First-principles data

Compound & Space group & Case & Theory & Remark & Result \\
\hline
amorphous InGaZnO4 (cooled at 3 K/ps) & - & O atom (bonded to 1 In, 1 Ga and 1 Zn; 2.24 Å from the defect) at an O vacancy (charge +2; the missing O was bonded to 1 In, 1 Ga and 1 Zn; nearest metals In at 2.1 Å, Ga at 2.4 Å, Zn at 2.7 Å, Ga at 3.6 Å and Ga at 3.7 Å) & r2SCAN & such values missed their lab check; a learned potential made the glass; includes a lasting rearrangement of the glass & oxygen-17 quadrupolar coupling C_Q 5.29 MHz; η (EFG) 0.68 \\
(10$\bar{1}$0)-oriented AlN with one Al–NH$_{2}$ bond per surface Al and one N–H bond per surface N & - & etch step *Al + *NH2 + HCl(g) + H2O(g) → *Al-Cl + H2O(g) + NH3(g) (HCl turning NH2 into NH3, with H2O as the proton's relay), periodic slab with a lateral area of 0.93 nm² & RPBE//r2SCAN+rVV10 & not checked against measurements & reaction energy from separated reactants to separated products -0.87 eV; ΔE on going from isolated reactants to isolated products at the preferred site among those tested -0.97 eV; energy of the adsorbed products relative to the separated reactants -0.94 eV; desorption energy E$_{des}$ of both gas-phase products 0.07 eV \\
reaction 9/2 [Cu(iPr-amd)]2(g) + 9 [Al(CH3)2Cl]2(g) → Cu9Al4(s) + 9 Al(iPr-amd)Cl2(g) + 5 Al(CH3)3(g) + 21 CH3(g) & - & iPr-amd: N,N'-diisopropylacetamidinate & rev-vdW-DF2 & this method missed its lab check, putting depositions too far uphill & ZPE-uncorrected reaction energy (electronic energies only) 28.65 eV; Gibbs reaction energy at 200 °C, all gases at 1 bar each 10.50 eV; Gibbs reaction energy at 300 °C, all gases at 1 bar each 7.19 eV; Gibbs reaction energy at 400 °C, all gases at 1 bar each 3.93 eV \\
N on O's site near the interface of amorphous Al2O3 on β-Ga2O3(-201) & - & 3.3 Å from interface 1 on the β-Ga$_{2}$O$_{3}$ side & HSE06 & one site in one model; a metastable level; includes a wider rearrangement of the stack; an unsure charge correction; this method missed its lab check & Fermi-level position of the +5/+4 charge-state crossover above the β-Ga$_{2}$O$_{3}$ VBM 1.16 eV \\
bare In0.5Ga0.5As(110) & - & F atom (bonded to Ga of the surface) of reacted XeF2 (split into Xe (with no bond to the surface), F (on Ga) and F (on As)), coverage 0.69 per nm² & r2SCAN ΔSCF on r2SCAN+rVV10 geometries & not checked against measurements; the alloy is an ordered stand-in; other products may be lower & chemical shift ΔE$_{b}$ of the fluorine 1s binding energy relative to fluorine bonded to xenon in XeF$_{2}$ vapour -3.29 eV; initial-state term of ΔE$_{B}$(F 1s) relative to F attached to Xe in XeF$_{2}$ gas -1.68 eV; core-hole screening part of the F 1s CLS relative to F bonded to Xe in an isolated XeF$_{2}$ molecule -1.61 eV \\
clean (110) surface of tungsten & - & band of the antisymmetric deformation of CH3 bonded to N (the lower in wavenumber of 2 such; 2 modes per cell) at the reacting site after the step SiMe3(NMe2) → SiMe3* + NMe2*, lateral cell size 1.1 nm² & r2SCAN+rVV10 & such values missed their lab check in r2SCAN+rVV10; the product may have lower forms & harmonic wavenumber of the lowest mode in the band 1369 cm⁻¹; harmonic wavenumber of the highest mode in the band 1389 cm⁻¹ \\
amorphous In-Ga-Zn oxide (In:Ga:Zn = 3:2:1) & - & O atom (neighbours Ga at 1.96 Å (which has 5 O), In at 2.02 Å (5 O), In at 2.09 Å (6 O)), defect-free, quenched sample 1, 1 eV broadening, energy scale calibrated to ZnO's measured peak & LAK with a full core hole on r2SCAN geometries & such values missed their lab check; a learned potential made the glass & oxygen K-edge XAS onset (0.25 Mb cross-section threshold) 531.46 eV; O K-edge XAS centroid (528–548 eV) 538.60 eV; photon energy of the 1st of 3 absorption maxima at the oxygen K edge 533.8 eV; O K-edge photoabsorption peak location (no. 2 of 3) 535.1 eV; position of the 3rd of 3 oxygen K-edge X-ray absorption peaks 538.0 eV \\
zinc-blende GaP & F-43m & S on P's site next to interstitial H, charge 0, atom: Ga with 1 H at 1.62 Å and 3 P at 2.33 Å, 1.6 Å from the defect & PBEsol ΔSCF on r2SCAN geometries & such values missed their lab check, which had only other elements; one k-point can split like atoms by about 0.3 eV & Ga 2p BE shift vs. pristine crystal -0.40 eV \\
amorphous In-Ga-O with In:Ga = 2:1 & - & O atom (bonded to 2 In and 2 Ga at 1.90 to 2.28 Å), defect-free quenched configuration #8 & LAK on r2SCAN geometries & such values missed their lab check; a learned potential made the glass & oxygen-17 quadrupolar coupling C_Q -3.43 MHz \\
zinc blende aluminium phosphide & F$\bar{4}$3m, #216 & barium substituting for aluminum (Ba$_{Al}$), atoms exchanged with reservoirs of the pure elements & r2SCAN with HSE06 band edges & not converged with the cell's size; not checked against measurements & formation energy for E$_{F}$ in the middle of the band gap 2.60 eV; preferred defect charge q with the electron chemical potential at mid-gap 0.00 e \\
short-circuited TaN(111)/Pca2_1-Hf$_{0.5}$Zr$_{0.5}$O$_{2}$(001)/TaN(111) heterostructure with each electrode terminated by its Ta plane & - & single-domain ordered alloy with 8 cation layers, abrupt contacts to rock-salt TaN strained to the film's lattice, zero of polarization at cubic fluorite, polarized toward the top contact, where 1/2 H is added per outermost cation & RPBE on r2SCAN+rVV10 geometries & the same calculation in HSE06 missed its lab check; an electrode reconstructed & electron SBH at the interface on the tail side of the polarization vector 0.89 eV; electron Schottky barrier height with polarization pointing toward the interface 0.87 eV; hole barrier Φ$_{h}$ at the interface with negative bound polarization charge 3.29 eV; p-type Schottky barrier with polarisation pointing towards the interface 3.31 eV \\
Ru occupying an Al site at the coincidence-site-lattice Σ3 (112)[1$\bar{1}$0] symmetric tilt boundary in L1_2 Al$_{3}$Sc & - & replacing Al at the most compressed boundary site, coverage of one solute atom per 1.64 nm² & r2SCAN & not checked against measurements & segregation energy relative to a substitutional site in bulk Al$_{3}$Sc (negative = favorable segregation) -0.21 eV \\
bilayer of GaSe-type GaInSe2 (Se-Ga-In-Se from the bottom) on GaSe-type GaInSe2 (Se-In-Ga-Se from the bottom) midway between AbbA BccB and AbbA CaaC stacking & - & stacking listed bottom to top, anions in uppercase & optB86b-vdW & not checked against measurements; sensitive to the choice of valence shells & relative stacking energy (AbbA BccB set to zero) 18.36 meV per unit cell; perpendicular distance between facing atomic planes of neighbouring layers 3.261 angstrom \\
TaN (tantalum mononitride) & P$\bar{6}$2m, #189 & silver diffusing by the vacancy mechanism, substitutional on the Ta site, paired with V_Ta & RPBE on r2SCAN geometries & not checked against measurements; activation energies built on it missed their lab check & E$_{m}$ along [001] 3.98 eV; upper limit on the migration energy for diffusion in all three dimensions 5.40 eV; peak energy of the highest impurity–vacancy exchange step, measured from the most strongly bound impurity–vacancy pair 3.98 eV \\
low quartz (silicon dioxide) & - & interstitial hydrogen neighboring a vacancy on the silicon sublattice (H$_{i}$–V$_{Si}$), spin moment 1 μB at q = 0, 0 μB at q = -1, metastable structure at q = 0 and -1 & HSE06 & such values missed their lab check & reorganisation energy λ for q = 0, starting at the q = -1 equilibrium geometry 1.51 eV; S (q = 0, from the q = -1 geometry) 40; effective phonon frequency ħΩ for charge state 0 in the 0/-1 configuration coordinate diagram 32 meV; reorganisation energy λ for q = -1, starting at the q = 0 equilibrium geometry 1.58 eV; S (q = -1, from the q = 0 geometry) 37; effective phonon frequency ħΩ for charge state -1 in the 0/-1 configuration coordinate diagram 36 meV \\
CH3CH(CH3)OH adsorbed on Rh(111) precovered with 2.5 Me-amd per nm² & - & 1.57 nm² cell, Me-amd: N,N'-dimethylacetamidinate & RPBE//rev-vdW-DF2 & the same calculation in rev-vdW-DF2 missed its lab check on clean surfaces & adsorption energy ΔE$_{ads}$ (exothermic negative) 0.37 eV \\
Si dangling bond with three N back-bonds and added SH near the Si$_{3}$N$_{4}$ interface on the polar faces of GaN & - & interface 2, GaN (000$\bar{1}$) (N face)/amorphous Si$_{3}$N$_{4}$, d = 1.0 Å into the Si$_{3}$N$_{4}$ & r2SCAN & one site in one model; one charge is only metastable; the glass itself may hold the carrier; a lower structure may be missing; the passivant also bonds to other atoms; the passivant doesn't stay bonded at the defect; the defect moves or rebonds away from this site; the same calculation in HSE06 missed its lab check & +3/+2 trap level above the GaN valence band edge 0.07 eV \\
cassiterite (stannic oxide) & - & nickel substituting for tin (Ni$_{Sn}$), μ$_{tot}$(q = 0) = 0 μB, μ$_{tot}$(q = -1) = 1 μB, q = -1 in a metastable atomic configuration & r2SCAN & such values missed their lab check & reorganisation energy λ for q = 0, starting at the q = -1 equilibrium geometry 0.74 eV; S (q = 0, from the q = -1 geometry) 14; effective phonon frequency ħΩ for charge state 0 in the 0/-1 configuration coordinate diagram 45 meV; reorganisation energy λ for q = -1, starting at the q = 0 equilibrium geometry 0.79 eV; S (q = -1, from the q = 0 geometry) 15; effective phonon frequency ħΩ for charge state -1 in the 0/-1 configuration coordinate diagram 46 meV \\
MgO (magnesia) & - & interstitial hydrogen neighboring gallium substituting for magnesium (H$_{i}$–Ga$_{Mg}$), charge +1, spin 1/2, about C4v symmetry, nucleus: O with 1 H at 1.03 Å and 5 Mg at 1.93 to 2.18 Å, 1.03 Å from the atom with the most spin & PBEsol on HSE06 geometries & this charge is never the stable one & isotropic hyperfine interaction with the oxygen-17 nucleus -144 MHz; ¹⁷O anisotropic HFCC A$_{aniso}$ (A∥ = A$_{iso}$ + 2A_aniso) -23.9 MHz; ¹⁷O quadrupole coupling constant -4.87 MHz; ∫(ρ↑ − ρ↓) dV over the atom's Voronoi cell 0.132 electrons \\
amorphous Ga-Zn-O with Ga:Zn = 1:5 & - & O atom (bonded to 1 Ga and 2 Zn; 3.47 Å from the defect) at interstitial H (charge -1; as a hydroxyl; nearest metals Zn at 2.4 Å, Ga at 2.4 Å, Zn at 2.5 Å, Zn at 2.7 Å and Zn at 2.7 Å) & r2SCAN & not checked against measurements; a learned potential made the glass; metals trap two of the electrons, and in HSE06 such forms are almost never as stable as charge +1; includes a lasting rearrangement of the glass; without the cell's charged background, about 0.2 eV higher per unit of positive charge; with the core hole its sign may differ & initial-state contribution to the O 1s binding energy shift from the average over O atoms in the defect-free film -0.34 eV; O 1s binding energy shift in the initial-state approximation, relative to the same atom without the defect -0.03 eV \\
La$_{2}$Hf$_{2}$O$_{7}$ in non-crystalline form & - & reaction Hf-O + NH3 → Hf-NH2 + H-O of one molecule with one Hf-O bond, lowest value found among bonds of this type & r2SCAN+rVV10 & barely checked against measurements; a learned potential made the glass; probably about 0.2 eV too low, to judge by coupled cluster on molecules; the search is unsure in glasses with a metal; the attacked bond doesn't fully break; a higher saddle may lie on the way & transition state energy E$_{TS}$ (referenced to the free gas and pristine glass) 0.68 eV \\
amorphous indium gallium zinc oxide with an atomic ratio of In:Ga:Zn = 5:1:6 & - & In atom (bonded to 6 O; 3.39 Å from the defect) at an O vacancy (charge 0; the missing O was bonded to 2 In and 2 Zn; nearest metals In at 1.6 Å, In at 1.9 Å, Zn at 2.3 Å, Zn at 2.7 Å and Zn at 2.9 Å) & r2SCAN & not checked against measurements; a learned potential made the glass; with the core hole its sign may differ & initial-state contribution to the In 1s binding energy shift from the average over In atoms in the defect-free film -0.26 eV; In 1s binding energy shift in the initial-state approximation, relative to the same atom without the defect -0.05 eV \\
amorphous In-Ga-Zn oxide (In:Ga:Zn = 2:3:1) & - & O atom (bonded to 2 In and 2 Ga; 2.76 Å from the defect) at an O vacancy holding one H (charge +1; as H on metal; the missing O was bonded to 2 In and 2 Ga; nearest metals In at 2.1 Å, Ga at 2.2 Å, Ga at 2.4 Å, In at 2.5 Å and Zn at 2.9 Å) & r2SCAN & not checked against measurements; a learned potential made the glass; without the cell's charged background, about 0.2 eV higher per unit of positive charge; with the core hole its sign may differ & initial-state contribution to the O 1s binding energy shift from the average over O atoms in the defect-free film 0.27 eV; O 1s binding energy shift in the initial-state approximation, relative to the same atom without the defect 0.29 eV \\
wurtzite Al$_{0.667}$Ca$_{0.167}$Hf$_{0.167}$N, 180° domain wall, (10$\bar{1}$0) wall plane & - & inversion domain boundary of zigzag IDB* type, one randomly generated alloy arrangement with 216 sites & PBEsol on r2SCAN+rVV10 geometries & not checked against measurements & wall energy 131 mJ/m²; mean domain-wall motion barrier (rigid planar wall, one step) 345 mJ/m² \\
TaC & Fm-3m & La migration by the vacancy mechanism, on Ta's site, paired with a vacancy of Ta & PBEsol on r2SCAN geometries & the same calculation in r2SCAN missed its lab check & activation energy of diffusion at a fixed vacancy concentration 5.19 eV \\
reaction Mo((CH3)3CN)2Cl2* + B* → Mo((CH3)3CN)2Cl* + BCl* on Mo(110) precovered with 24.0 B per nm² & - & simulation cell of 1.75 nm² in the surface plane & harmonic transition-state theory on r2SCAN+rVV10//rev-vdW-DF2 & the same calculation in rev-vdW-DF2 missed its lab check on clean surfaces' barriers; an adsorbed state may be short-lived; the barrier may be far too high, as the path may not begin at the reactant's lowest pose; the search may have missed a lower arrangement of the layer; may be too fast, as any rise to the separated fragments isn't counted & log10 of the site-normalized forward rate constant in s⁻¹ at unit coverages, 200 °C -18.2; log10 of the site-normalized forward rate constant in s⁻¹ at unit coverages, 300 °C -12.2; log10 of the site-normalized forward rate constant in s⁻¹ at unit coverages, 400 °C -8.0 \\
Si(110) with H termination away from the reaction site & - & reaction BCl3(g) → BCl2* + Cl* (dissociative adsorption) at two top atoms that face each other across a trough (bare Si and bare Si), 1.25 nm² slab cell & ωB97M-V//r2SCAN+rVV10 & not checked against measurements & energy change on going from the separated reactants to the product -2.75 eV \\
aqueous cleavage of the Si-O bond of Si(OH)2-O in the ring Si(OH)2O(SiH2O) (a cluster model of strained SiO2) by two HF & - & associative route in 1 M pre-associated etchant with 3 extra explicit solvent waters & ωB97M-V/C-PCM//B3LYP-D4 & this method missed its lab check & effective activation Gibbs energy at 25 °C (maximum rise above the lowest preceding minimum, reactants included) 41.1 kJ mol⁻¹; log10 of the reaction rate per bond in 1/s from the Eyring equation at 25 °C with the preassociated etchant complex at 1 M 5.6 \\
freestanding 6-cation-layer (100) slab cleaved from bulk C2/m β-Ga$_{2}$O$_{3}$ & - & orientation referred to a 12.2 Å × 3.0 Å × 5.8 Å cell, 2×1 periodic cell, after adsorption of 5 H$_{2}$O per 35 Å² on each face & r2SCAN+rVV10 & not checked against measurements; some molecules are loosely bound and turn easily; sensitive to the arrangement of H; the k-mesh can miss a band edge & electron affinity E$_{ea}$ of the termination with the higher vacuum energy, using the bulk conduction band edge 2.81 eV; bulk-based EA of the surface with the lower E$_{vac}$ 2.76 eV \\
bare Ni(111) & - & ordered monolayer of the thiol C11H24OS (R-SH → RS* + ½ H2, R = 11-hydroxyundecyl), 3.85 molecules per nm², 1 per cell & optB88-vdW on rev-vdW-DF2 geometries & not checked against measurements; noisy by about 0.05 eV & bare-surface work function Φ$_{0}$ 5.39 eV \\
the reaction Hf(NH)I3* → HfI3* + NH* on Hf/N-terminated HfN(100) & - & - & harmonic transition-state theory on optB88-vdW//rev-vdW-DF2 & the same calculation in rev-vdW-DF2 missed its lab check on barriers; no saddle was found on the path & log10 k$_{fwd}$ (s⁻¹) at 200 °C -12.3; log10 k$_{fwd}$ (s⁻¹) at 300 °C -7.7; log10 k$_{fwd}$ (s⁻¹) at 400 °C -4.5; log10 of the reverse rate constant in s⁻¹ at 300 °C, per site at unit coverages 10.5 \\
monoclinic HfO$_{2}$($\bar{1}$11), initially bare, with O replaced by 2 Cl at 3.1 per nm² & - & recoil ejection of Hf from the surface, outward normal kick, Hf site with 4 Hf-O and 2 Hf-Cl bonds to the surface, 2.33 Å down from the uppermost atom, 1.31 nm² surface cell at 0 K & PBEsol on r2SCAN geometries & not checked against measurements & energy to remove a neutral Hf atom to infinity without relaxation 23.25 eV \\